Relaxed structures from a DFT study of the reaction Zn(C2H5)2(g) → ZnC2H5* + C2H5* (dissociative adsorption; ZnC2H5 goes to the N rest atom and C2H5 to the Ga adatom) at an adatom and the nearest rest atom (bare Ga and bare N) on clean GaN(000-1)-2×2 with Ga adatoms

They can include metastable forms and reference structures, such as a clean host or a free molecule. Learned potentials proposed many of the starting structures, and made any amorphous part.

A slab (C4Ga51H28N51Zn), relaxed in r2SCAN+rVV10 with the first 45 atoms held:
135
Lattice="11.0051 0 0 -5.5026 9.5307 0 0 0 30" pbc="T T F"
H 0.884 0.057 6
H 2.359 0.795 6
H 7.762 2.325 6
H 6.386 3.234 6
H 7.861 3.972 6
H 2.26 5.502 6
H 0.884 6.411 6
H 2.359 7.149 6
H -3.243 8.679 6
N 1.834 0 6.337
N 7.337 3.177 6.337
N 1.834 6.354 6.337
H 7.337 0 6.707
H -0.917 1.588 6.707
H 4.586 1.588 6.707
H 1.834 3.177 6.707
H -0.917 4.765 6.707
H 4.585 4.765 6.707
H -3.668 6.354 6.707
H -0.917 7.942 6.707
H 4.585 7.942 6.707
Ga 1.834 0 8.277
Ga 7.337 0 8.277
Ga -0.917 1.588 8.277
Ga 4.586 1.588 8.277
Ga 1.834 3.177 8.277
Ga 7.337 3.177 8.277
Ga -0.917 4.765 8.277
Ga 4.585 4.765 8.277
Ga -3.668 6.354 8.277
Ga 1.834 6.354 8.277
Ga -0.917 7.942 8.277
Ga 4.585 7.942 8.277
N 3.668 0 8.915
N 9.171 0 8.915
N 0.917 1.588 8.915
N 6.42 1.588 8.915
N -1.834 3.177 8.915
N 3.668 3.177 8.915
N 0.917 4.765 8.915
N 6.42 4.765 8.915
N -1.834 6.354 8.915
N 3.668 6.354 8.915
N -4.585 7.942 8.915
N 0.917 7.942 8.915
Ga 9.17 0.004 10.855
Ga 0.917 1.588 10.853
Ga 6.43 1.591 10.861
Ga 3.664 3.186 10.851
Ga 9.167 3.172 10.868
Ga 0.925 4.769 10.87
Ga 6.42 4.764 10.855
Ga 3.662 6.349 10.87
Ga -1.838 6.354 10.854
Ga -4.581 7.942 10.866
Ga 0.922 7.936 10.854
Ga -1.84 9.523 10.862
N 1.828 0.009 11.514
N -0.906 1.589 11.519
N 4.587 1.588 11.458
N 1.829 3.166 11.516
N 7.331 3.186 11.524
N -0.917 4.763 11.476
N 4.598 4.765 11.517
N 7.33 6.343 11.519
N 1.829 6.363 11.528
N -0.905 7.941 11.508
N 4.586 7.942 11.476
N 1.827 9.522 11.516
Ga 4.582 1.601 13.37
Ga -0.906 4.765 13.405
Ga 4.581 7.933 13.405
Ga 1.806 0.025 13.459
Ga -0.893 1.587 13.473
Ga 1.817 3.157 13.472
Ga 7.325 3.21 13.474
Ga 4.613 4.772 13.473
Ga 7.326 6.332 13.475
Ga 1.828 6.366 13.49
Ga -0.88 7.932 13.454
Ga 1.819 9.5 13.465
N 3.673 0.008 13.998
N 6.405 1.589 14.034
N 3.676 3.167 14.034
N 9.169 3.178 14.042
N 0.915 4.759 14.049
N -1.829 6.356 14.038
N 3.675 6.353 14.047
N -4.585 7.945 14.041
N 3.663 9.529 14.038
N 0.916 1.585 14.262
N 6.422 4.767 14.271
N 0.915 7.945 14.262
Ga 3.692 0.04 15.877
Ga 6.35 1.591 15.928
Ga 3.667 3.182 15.948
Ga -1.765 3.295 15.961
Ga 0.851 4.761 15.999
Ga -1.761 6.245 15.958
Ga 3.707 6.415 15.994
Ga 6.292 7.944 15.962
Ga 3.731 9.412 15.958
Ga 0.935 1.628 16.35
Ga 6.377 4.777 16.365
Ga 0.944 7.89 16.352
N 4.565 1.594 16.594
N 4.581 7.929 16.649
N 7.38 0.107 16.737
N 9.976 1.586 16.717
N 7.386 3.071 16.735
N -0.899 4.769 16.651
N 1.903 6.24 16.73
N -3.605 6.457 16.73
N -1.034 7.965 16.735
N -3.587 9.436 16.74
N 1.911 3.278 16.761
N 4.455 4.754 16.764
Ga 8.284 1.589 17.663
Ga -2.76 7.919 17.675
Ga 2.738 4.806 17.927
Zn 4.315 1.3 18.399
H 0.52 5.784 19.701
H 1.794 6.986 19.821
H -1.959 8.197 19.797
C 2.519 4.934 19.868
H -3.405 9.248 19.956
C 4.003 0.764 20.216
H 2.203 3.957 20.244
C 1.474 6.007 20.187
H 3.481 5.167 20.331
C -2.396 9.062 20.337
H 4.972 0.57 20.686
H 3.552 1.598 20.761
H 1.294 6.091 21.263
H -2.504 8.707 21.367
